DFT results

A slab model of the (0001) surface of AlCuMg2 (thickness t ≈ 13 Å (ordered-cell indices), Cd substitution at the outermost Mg sites) was studied in LDA (remark: doubtful: the cell isn't fully relaxed), where its workfunction equals 3.97 eV.
BaLiP (11-20) (space group P-6m2) (8.7 Å thick) was studied in r²SCAN, where its surface energy equals 0.72 J m-2.
A slab model of the (110) surface of Cs2F6TlV (t ≈ 13 Å, outermost F atoms replaced with H) was studied in HSE06, where its total magnetic moment per atom equals 0.20 μB/atom.
Within HSE06, AlO6TaTi (100) (space group P4_2nm) (9.2 Å thick) is found to have an average nearest-neighbor distance of 1.850 Å, a geometric slab thickness excluding atomic radii of 8.916 Å and a shortest interatomic distance of 1.735 Å.
VMo6 (space group R-3m) was studied in PBEsol, where its lowest optical phonon frequency at Γ (imaginary shown as negative) equals 176.2 1/cm.
Within PET-MAD-S 1.6 (machine-learned potential), indium substituting for cadmium (In(Cd)) (site 3 of 3) in ordered Cd0.375Hg0.125Zn0.5S (space group Pm) (1/6 substitution) is found to have a substitution energy E_sub of 0.23 eV.
Within HSE06, ordered Mg0.5Hg0.25Zn0.25Se0.5S0.5 (space group C2) is found to have a calculated energy gap of 2.42 eV.
YSc2H3I6 (space group Cm) was studied in HSE06+D3(BJ), where its calculated energy gap equals 2.91 eV.
The (11-20) surface of CoCuAl3 (space group R3m) (8.2 Å film) was studied in HSE06, where its calculated energy gap equals 0.00 eV.
ordered PbS0.25Te0.75 (space group P4/mmm) was studied in PBEsol (remark: doubtful: the gap is so narrow that the bands may be crossed or inverted), where its calculated energy gap equals 0.09 eV.
Within r²SCAN, Ge3Si6C (space group R3m) (remark: without LO-TO splitting) is found to have a highest phonon wavenumber at q = 0 (without LO–TO splitting) of 732 1/cm.
The (100) surface of Nb7Ru (space group I4/mmm) (4.6 Å film) was studied in r²SCAN, where its N(E) within ~0.2 eV of EF equals 1.286 states/eV per atom.